Q: What does vdW-DF2 give for P_S (next to 3 Pt) in Sn₂PtS₂Se₄ (P3m1) (1 out of 8)?
A: The ΔE_sub is 0.61 eV.

Task: estimate the LDA result for the (10-10) Pt₂AuSn₆ surface (P-31m) (film thickness 5.8 Å) (remark: doubtful: it includes the strain energy of another functional's geometry).
Answer: surface energy σ 1.06 J/m^2

Task: estimate the PBEsol result for neutral Liᵢ in TlMnSbI₆ (P312) (periodic cell with 27 atoms).
Answer: M_tot per cell 14 Bohr magnetons and maximum local spin moment 4.388 Bohr magnetons

Q: What does r2SCAN+SOC give for the (311) surface of L12 TiPt3 (Pm-3m) (5.9 Å film)?
A: The mean density of states in a window of roughly ±0.2 eV centred on EF is 0.742 states/eV per atom.

Task: estimate the PBEsol result for SrAuAg (Pnma) (remark: without LO-TO splitting).
Answer: top zone-centre optical mode 142 cm⁻¹

Task: estimate the PBEsol result for the (100) PrCu₂Sn₂ surface (P4/nmm) (film thickness 4.4 Å).
Answer: E_vac − EF 4.21 eV

Q: What does optB86b-vdW give for K₂BeGeCl₆ (R3)?
A: The hole effective mass mh* harmonically averaged over directions is 4.465 m0.

Q: What does PBEsol give for a (100) thin film of Ca₂AlF₈ (~13 Å thick, indexed on the ordered crystal's axes, outermost Ca replaced by Ba) (remark: doubtful: the cells may differ in a second way, such as a distortion that only some of them made, so their differences needn't come from the stated change)?
A: The mean density of states in a window of roughly ±0.2 eV centred on EF is 0.942 states/eV per atom.

Task: estimate the PBEsol result for Ge_Al (next to 8 Al and 4 W) in Ti₂WAgAl₈ (P4mm) (1 out of 16).
Answer: mean density of states in a window of roughly ±0.4 eV centred on EF 0.556 states/eV per atom and maximum local spin moment 0.019 Bohr magnetons

Q: What does PET-OMat-S+D3(BJ) (machine-learned potential) give for ordered Sc₀.₄In₀.₄Ga₀.₂N (C2/m)?
A: The V/N is 11.5 Å3/atom.

Task: estimate the MACE-MPA-0 (machine-learned potential) result for Si_O (3-fold site) in monoclinic zirconia (P2₁/c) (1 out of 16).
Answer: ΔE_sub 8.64 eV

Task: estimate the r2SCAN result for Ta₂MoGa₂ (P4/mbm).
Answer: V/N 16.0 Å3/atom

Q: What does vdW-DF3-opt1 give for Zr₂Ti₂VC₅ (R-3m)?
A: The mean density of states in a window of roughly ±0.4 eV centred on EF is 0.273 states/eV per atom.

Q: What does HSE06 give for the (010) MgZn₂Te₃ surface (Cc) (film thickness 19.8 Å)?
A: The E_vac − E_CBM is 3.19 eV.

Q: What does LDA give for HgTeCl (P-1)?
A: The hole effective mass mh* harmonically averaged over directions is 0.289 m0.

Task: estimate the PET-MAD-S 1.6 (machine-learned potential) result for Rh3Ga (I4/mmm).
Answer: ΔEf -0.33 eV/atom

Task: estimate the r2SCAN result for Na substituting for As in Ag3AsO4 (P-43n) (1 in 4).
Answer: a 6.085 Å, average distance from the dopant site to its 4 nearest neighbors 2.175 Å and change in cell volume per atom -2.639 %

Task: estimate the HSE06 result for the (101) Zr₂Sn surface (I4/mcm) (film thickness 10.9 Å).
Answer: mean density of states in a window of roughly ±0.2 eV centred on EF 0.511 states/eV per atom

Q: What does r2SCAN+rVV10 give for a 2D sheet of CrAlSe₃ (P2₁/m) (thickness 1 layer)?
A: The E_vac − E_CBM is 4.77 eV.

Q: What does PBEsol give for PdNi (C2/m)?
A: The magnetic moment per atom is 0.52 μB/atom.

Q: What does r2SCAN give for Cu substituting for Fe in Ba3FeO4 (R-3c) (1 in 4)?
A: The a is 7.871 Å, the unit-cell edge length c is 16.75 Å, the average distance from the dopant site to its 3 nearest neighbors is 1.867 Å and the change in cell volume per atom is -0.475 %.

Q: What does HSEsol give for a (110) thin film of MnNi₂Al₃ (≈8 Å thick, Al → In substitution at the outermost Al sites)?
A: The magnetic moment per atom is 0.49 μB/atom.

Q: What does HSE06 give for neutral Va_Cs (14-fold site) in Cs₃Ag₃P₂ (R-3m) (32-atom supercell, referenced to the pure elements) (remark: doubtful: it includes the strain energy of another functional's geometry)?
A: The defect formation energy is 1.92 eV.

Task: estimate the PBEsol result for a neutral Sc-on-Mg antisite (next to 8 Mg and 4 Sc) in Mg5Sc4 (I4/mmm) (27-atom cell, Sc-rich).
Answer: defect formation energy 0.57 eV